Calculated properties

When CsRuS2 in C2/m is calculated with r2SCAN+rVV10, the average QTAIM atomic volume of Cs is 35.1 Å3, the average QTAIM atomic volume of Ru is 17.1 Å3 and the average QTAIM atomic volume of S is 28.5 Å3. When RbNCl in P21/c is calculated with r2SCAN+rVV10, the average QTAIM atomic volume of Rb is 28.6 Å3, the average QTAIM atomic volume of N is 18.0 Å3 and the average QTAIM atomic volume of Cl is 39.9 Å3. We ran r2SCAN+rVV10 on Ca5Sb4 in Cmce and found that its average QTAIM atomic volume of Ca is 15.5 Å3 and its average QTAIM atomic volume of Sb is 48.7 Å3. We ran r2SCAN+rVV10 on chalcopyrite CdSiSb2 and found that its average QTAIM atomic volume of Cd is 25.7 Å3, its average QTAIM atomic volume of Si is 21.9 Å3 and its average QTAIM atomic volume of Sb is 36.0 Å3. We ran DFT-r2SCAN on PtCu2Zn5 in I4/mmm and found that its average QTAIM atomic volume of Pt is 20.2 Å3, its average QTAIM atomic volume of Cu is 12.7 Å3 and its average QTAIM atomic volume of Zn is 12.0 Å3. When PbBOF3 in P21/c is calculated with r2SCAN+rVV10, the average QTAIM atomic volume of Pb is 19.8 Å3, the average QTAIM atomic volume of B is 1.1 Å3, the average QTAIM atomic volume of O is 12.5 Å3 and the average QTAIM atomic volume of F is 12.2 Å3. We ran DFT-r2SCAN on LaSnGe in Cmcm and found that its average QTAIM atomic volume of La is 24.4 Å3, its average QTAIM atomic volume of Sn is 31.9 Å3 and its average QTAIM atomic volume of Ge is 25.1 Å3. When C6H5Cl3KNO5Ru in P-1 is calculated with r2SCAN+rVV10, the average QTAIM atomic volume of K is 19.4 Å3, the average QTAIM atomic volume of Ru is 12.1 Å3, the average QTAIM atomic volume of C is 8.9 Å3, the average QTAIM atomic volume of O is 15.2 Å3, the average QTAIM atomic volume of N is 11.8 Å3 and the average QTAIM atomic volume of H is 5.2 Å3. When SmAlGe in I41md is calculated with DFT-r2SCAN, the average QTAIM atomic volume of Sm is 20.3 Å3, the average QTAIM atomic volume of Al is 13.2 Å3 and the average QTAIM atomic volume of Ge is 31.3 Å3. We ran r2SCAN+rVV10 on BaSrMnSe3 in Pnma and found that its average QTAIM atomic volume of Ba is 26.7 Å3, its average QTAIM atomic volume of Sr is 20.0 Å3, its average QTAIM atomic volume of Mn is 14.4 Å3 and its average QTAIM atomic volume of Se is 36.4 Å3. We ran DFT-r2SCAN on Cs2Pt in P63/mmc and found that its average QTAIM atomic volume of Cs is 34.8 Å3 and its average QTAIM atomic volume of Pt is 44.4 Å3. When TlCdSnCl5 in C2/c is calculated with r2SCAN+rVV10, the average QTAIM atomic volume of Tl is 33.0 Å3, the average QTAIM atomic volume of Cd is 20.2 Å3, the average QTAIM atomic volume of Sn is 22.6 Å3 and the average QTAIM atomic volume of Cl is 33.8 Å3. When U3Bi4 in I-43d is calculated with r2SCAN+rVV10, the average QTAIM atomic volume of U is 24.5 Å3 and the average QTAIM atomic volume of Bi is 34.7 Å3. We ran DFT-r2SCAN on W2NiIr in Pmm2 and found that its average QTAIM atomic volume of W is 13.9 Å3, its average QTAIM atomic volume of Ni is 11.7 Å3 and its average QTAIM atomic volume of Ir is 16.9 Å3. When NiVO4 in Imma is calculated with r2SCAN+U, the average QTAIM atomic volume of Ni is 7.6 Å3, the average QTAIM atomic volume of V is 6.4 Å3 and the average QTAIM atomic volume of O is 11.4 Å3. We ran r2SCAN+rVV10 on CsLaHgTe3 in Cmcm and found that its average QTAIM atomic volume of Cs is 39.4 Å3, its average QTAIM atomic volume of La is 23.3 Å3, its average QTAIM atomic volume of Hg is 27.6 Å3 and its average QTAIM atomic volume of Te is 47.7 Å3.